Simulation summary

Compound; Space group; System; Theory; Remark; Result
H-covered Ge(110); -; "reaction Si3H8(g) + H* → Si2H5* + SiH4(g) (exchange with a surface group; the molecule's Si atom gives one of its own H atoms to the leaving group, and takes the surface's) at a surface Ge atom, 1.36 nm² cell"; transition-state theory on ωB97M-V//r²SCAN+rVV10 with a CCSD(T) cluster correction; not checked against measurements; "base-10 logarithm of the per-site rate (s⁻¹, per free site) of barrier crossing from the gas at 1 Torr and 300 °C -11.5; base-10 logarithm of the per-site rate (s⁻¹, per free site) of barrier crossing from the gas at 1 Torr and 400 °C -9.6; base-10 logarithm of the per-site rate (s⁻¹, per free site) of barrier crossing from the gas at 1 Torr and 500 °C -8.2; log₁₀ of the first-order rate constant for reaction from the adsorbed state, in s⁻¹, at 300 °C -3.7; log₁₀ of the first-order rate constant for reaction from the adsorbed state, in s⁻¹, at 400 °C -1.4; log₁₀ of the first-order rate constant for reaction from the adsorbed state, in s⁻¹, at 500 °C 0.4"
clean W(110); -; "reaction SiMe2Cl2 → SiC2H6* + Cl* + Cl* (in which further bonds part too; SiMe2Cl2 = dichlorodimethylsilane), 1.13 nm² surface unit cell"; optB88-vdW//r²SCAN+rVV10; r2SCAN+rVV10 missed its lab check on barriers; "activation energy from the adsorbed state 0.43 eV; transition-state energy relative to the separated reactants -0.30 eV"
clean (110) surface of GaAs following HF adsorption to a coverage of 8.9 molecules/nm²; -; surface unit cell of 1.35 nm²; r²SCAN+rVV10; -; number of back bonds broken in the simulation cell 0.0
zinc-blende silicon carbide; -; Hf substitutional on C (Hf_C); HSE06; a charge may not be stable; "ZPL energy for hole capture by the +1 charge state 1.56 eV; reorganization energy for hole capture by the q = +1 defect 0.45 eV; average phonon energy for hole capture in charge state +1 49 meV; Huang–Rhys factor (lower bound) for hole capture in the +1 charge state 9.2; classical barrier ΔEb for non-radiative hole capture in the +1 charge state 0.67 eV; free-to-bound emission peak (radiative hole capture, initial q = +1) 1.11 eV"
Ru(EtCp)2 adsorbed on a free monolayer of MoS2, with one top S in 16 missing; -; coverage 0.72 per nm², intact; RPBE-D3//r²SCAN+rVV10; "not checked against measurements; the gap nearly closes, so it's sensitive to the cell and method"; adsorption energy E_ads (negative = exothermic) -0.89 eV
CH3C(CH3)N* → CH3C(CH2)N* + H* on Ni/Si-terminated NiSi(111); -; -; rev-vdW-DF2; not checked against measurements; reaction energy E_rxn, non-interacting separate adsorbates -0.45 eV
surface reaction SiHCl3(a) → SiCl3(a) + H(a) on the Si termination of TiSi(210) (unit cell axes b < c < a); -; -; optB88-vdW//rev-vdW-DF2; not checked against measurements; reaction energy E_rxn, non-interacting separate adsorbates -0.41 eV
gaseous BMe3(PH3); -; name: trimethyl(phosphine)boron; B2GP-PLYP-D3(BJ)//ωB97X-D3(BJ); "not checked against measurements; an electronic state is unsure"; ionization energy without geometry relaxation 9.89 eV
gaseous MoO(acac); -; name: (acetylacetonato)oxomolybdenum; ωB97M-V//ωB97X-D3(BJ); "not checked against measurements; a ground state's spin is unsure"; "ionization energy without geometry relaxation 6.55 eV; adiabatic ionisation potential (AIP) 6.46 eV"
m-hafnium oxide; -; B interstitial defect (B_i), total magnetization (μB): 0 for q = +3, 1 for q = +2, metastable minimum for q = +3; HSE06; "one charge is never the lowest (negative U); the host also self-traps holes; such values missed their lab check"; PL band width W(0 K) for hole capture by the +2 state 0.70 eV
free-standing (001) slab of polar orthorhombic (Pca21) HfO2 with 6 cation layers; -; P ∥ c, 1×2 supercell of area 52 Å², 2 OH⁻/H⁺ adsorbate pairs on the +/− polar faces, 1 Ca on Hf sites plus 1 V_O, dopants in the first cation layer at the − face; one-shot HSE06 on r²SCAN+rVV10 orbitals and geometries; "not checked against measurements; sensitive to the arrangement of H; the k-mesh can miss a band edge"; "IE (positive polar face) 7.54 eV; ionization potential of the negatively polarized surface 6.41 eV; electron affinity χ of the positively poled surface 2.28 eV; electron affinity (negative polarization face) 1.16 eV; calculated bandgap energy (counting any surface states) 5.25 eV"
amorphous oxide with a metal composition of In:Ga:Zn = 4:2:3; -; "O atom (bonded to 2 In, 1 Ga and 1 Zn; 2.28 Å from the defect) at an O vacancy holding one H (charge -1; as H on metal; the missing O was bonded to 2 In and 2 Zn; nearest metals Zn at 1.8 Å, Zn at 1.9 Å, In at 2.1 Å, In at 2.5 Å and Zn at 3.6 Å)"; LAK on r²SCAN geometries; "such values missed their lab check; a learned potential made the glass; it may ionize in a larger cell; metals trap two of the electrons, and in HSE06 such forms are almost never as stable as charge +1"; oxygen-17 quadrupolar coupling C_Q 1.10 MHz
clean Cu(110) surface after uptake of 2.8 H atoms/nm²; -; surface unit cell of 0.72 nm²; RPBE//r²SCAN+rVV10; r2SCAN+rVV10 missed its lab check on level shifts; "Φ 4.28 eV; modification-induced work function change, ΔΦ -0.02 eV"
YPt2Sn; P63/mmc; structure optimized with r2SCAN; LAK + Boltzmann transport with a constant relaxation time; "the same calculation in r2SCAN missed its lab check on Hall coefficients for a constant mean free path; so anisotropic that a polycrystal's value can lie far from the mean"; "ordinary Hall coefficient for B ∥ a and ωcτ ≪ 1 at 295 K (RH < 0 for electrons) 2.05 ×10⁻¹⁰ m³/C; weak-field ordinary Hall constant at 295 K for a c-axis field (positive if hole-like) 5.95 ×10⁻¹⁰ m³/C; orientation-averaged normal Hall coefficient at 295 K (low field, negative for n-type conduction) 3.35 ×10⁻¹⁰ m³/C"
Hf0.5Zr0.5O2:Ca (Pca2₁, 3.12% cation-site substitution, 1.56% of O sites vacant for charge balance); -; (001) epitaxial film, biaxial strain of +2%, alloy modelled by one Zr16Hf15CaO63 SQS, spatially uniform switching by oxygen transit through the metal planes, via Pbcm; r²SCAN+rVV10; "this method missed its lab check; real films switch at far lower fields"; "intrinsic switching field from the maximum slope of the energy path, forward 16.1 MV/cm; ideal coercive field from the steepest point of the switching energy profile, backward 16.0 MV/cm"
brookite TiO2(001) (Pbca, free-standing slab, 5 cation layers); -; 9.2 x 5.4 x 5.1 Å reference cell for hkl, uncovered surfaces; one-shot HSE06 on r²SCAN+rVV10 orbitals and geometries; "this method missed its lab check; the k-mesh can miss a band edge"; ionization energy from the bulk VBM averaged over both surfaces 8.17 eV
titanium aluminide; P4/mmm; randomly located titanium vacancy defects (V_Ti), 11.8 defects per 100 lattice sites, i.e. 24% of the Ti sublattice, static lattice, directionally averaged; r²SCAN + Kubo-Greenwood on PBEsol geometries; "not checked against measurements; the lattice partly rebuilt itself on relaxing; a cell changed shape, which a film might not allow; not fully relaxed"; "residual electrical resistivity 208 μΩ-cm; concentration-normalised residual resistivity of the defects 18 μΩ cm per % of sites"
gaseous RhOF; -; name: fluorooxorhodium; r²SCAN-D4//ωB97X-D3(BJ); not checked against measurements; "ionization energy without geometry relaxation 10.23 eV; adiabatic ionisation potential (AIP) 9.99 eV; EA (vertical) 2.56 eV; adiabatic electron affinity 2.70 eV; anion vertical electron detachment energy (VEDE) 2.84 eV"
amorphous In-Ga-Zn oxide (In:Ga:Zn = 10:1:1); -; "O atom (bonded to 4 In; 2.76 Å from the defect) at an O vacancy holding two H (charge 0; as two H on metals; the missing O was bonded to 4 In; nearest metals In at 2.1 Å, In at 2.2 Å, In at 2.3 Å, In at 2.3 Å and In at 3.4 Å)"; LAK on r²SCAN geometries; "such values missed their lab check; a learned potential made the glass"; oxygen-17 quadrupolar coupling C_Q 1.70 MHz
splitting of chemisorbed AlHBr into adsorbed AlBr and a hydrogen adatom on Al-terminated Al3Ti(110); -; -; r²SCAN+rVV10//rev-vdW-DF2; the same calculation in rev-vdW-DF2 missed its lab check; energy barrier for the surface reaction from the adsorbed initial state 0.41 eV
dimer-to-monomer reaction (LiBr)2 → LiBr + LiBr in the vapor phase; -; -; r²SCAN-D4//ωB97X-D3(BJ); not checked against measurements; BDE(0 K) 2.02 eV
the reaction Ru(EtCp)(dmpd)* → Ru(dmpd)* + (EtCp)* on Ru(0001) precovered with 3.8 NH per nm²; -; 1.59 nm² cell, dmpd: 2,4-dimethylpentadienyl; harmonic transition-state theory on RPBE//rev-vdW-DF2; "any barrier to entering the layer is left out; the saddle is mainly another motion than the bond's breaking; may be too fast, as any rise to the separated fragments isn't counted"; log10 of the reactive sticking coefficient at 300 °C, neglecting site blocking by the layer -26.0
dried a-SiO2 surface (strained, exposed Si, 1.4 free OH nm⁻²); -; band of the antisymmetric deformation of CH3 bonded to Si (6 modes per cell) at the reacting site after the step O-H* + SiMe3(NMe2) → O-SiMe3* + HNMe2, 1.5 nm² supercell; r²SCAN+rVV10; "such values missed their lab check in r2SCAN+rVV10; one small patch, and a learned potential made the glass; the product may have lower forms"; "harmonic frequency ω of the band's lowest-frequency mode 1433 cm⁻¹; position of the band's highest-lying mode in the harmonic approximation 1460 cm⁻¹"
aqueous conversion of [Cu(C7H4O3)(H2O)4] (octahedral, doublet, ligand bound by 1 carboxyl O and 1 phenolic O) to [Cu(C7H4O3)(H2O)3] (square pyramidal, doublet, ligand bound by 1 carboxyl O and 1 phenolic O); -; "balanced by liquid water; ligand, in any protonation state: salicylate"; LC-ωPBE-D3(BJ)/SMD//B3LYP-D4 with no outer waters; not checked against measurements; Gibbs energy change under standard-state conditions at 25 °C -10.1 kJ mol⁻¹
gaseous HfF4(thf); -; name: tetrafluoro(tetrahydrofuran)hafnium; ωB97X-D3(BJ); -; "net Hirshfeld charge on the Hf atom 0.88 e; Hirshfeld charge on each F atom -0.29 e; Hirshfeld charge on the tetrahydrofuran ligand 0.29 e"
a-Si3N4 with 4.3 NH2/nm² and 4.3 NH/nm²; -; "MoO2Cl2 adsorbed on a full inhibitor layer of phenol (bound by phenol → C6H5O* + H*; 1.7 per nm²), 1.16 nm² surface unit cell"; r²SCAN+rVV10; "not checked against measurements; one patch of a glass that a learned potential made; the slab has a lower form"; energy of molecular adsorption, with negative values meaning bound -1.35 eV
splitting of chemisorbed CHNH into adsorbed HCN and a hydrogen adatom on Al-terminated RuAl(100); -; -; rev-vdW-DF2; a much lower path may exist; "breaking N-H bond distance at the TS 1.39 Å; abs(ν_imag) at the TS, rigid slab 1250 cm⁻¹; net QTAIM charge on the adsorbate in the transition state -1.33 e; ZPVE correction to the forward barrier height -0.20 eV"
H–Si(100)(2×1) with one Si–H bond per dimer atom; -; band of the scissor of CH2 bonded to C and Si (one mode per cell) at the reacting site after the step Si-H* + Si(nPr)Cl3 → Si-Si(nPr)Cl2* + HCl, 1.2 nm² supercell; rev-vdW-DF2; the product may have lower forms; harmonic wavenumber 1381 cm⁻¹
monolayer SnSe2 on monolayer ZrSe2 in antiparallel AbC AcB stacking; -; anion positions in capital letters, lowest plane first, strained to remove the lattice mismatch; rev-vdW-DF2 with spin-orbit coupling; not checked against measurements; calculated bandgap energy 0.21 eV
Mo(CH2CHCHCH2)3(g) + 3 CH3CH2OH(g) → Mo(s) + 3 CH3CHO(g) + 6 C2H4(g); -; -; optB88-vdW//rev-vdW-DF2; this method missed its lab check, putting depositions too far uphill; "reaction energy (electronic) 2.63 eV; ΔG_rxn (200 °C, each gas at 1 bar) -2.11 eV; ΔG_rxn (300 °C, each gas at 1 bar) -2.98 eV; ΔG_rxn (400 °C, each gas at 1 bar) -3.85 eV"
PF3 adsorbed on Ir(111) precovered with 5.6 CO per nm²; -; 1.61 nm² cell; rev-vdW-DF2; -; "closest P(ads)–Ir(surf) contact 2.16 Å; F–P bond distance in the adsorbate 1.57 Å"
5-layer stack of WS2 in AbA CaC BcB CbC BcB stacking; -; stacking sequence read from the bottom up, capital letters denote anions; HSE06 on r²SCAN+rVV10 geometries; not checked against measurements; "E_CBM at wave vector 0.53 × ΓK w.r.t. the vacuum above the top surface -3.822 eV; proportion of the conduction-band-edge state localised in layer 1 from the bottom 2 %; proportion of the conduction-band-edge state localised in layer 2 from the bottom 12 %; proportion of the conduction-band-edge state localised in layer 3 from the bottom 33 %; proportion of the conduction-band-edge state localised in layer 4 from the bottom 37 %; proportion of the conduction-band-edge state localised in layer 5 from the bottom 15 %"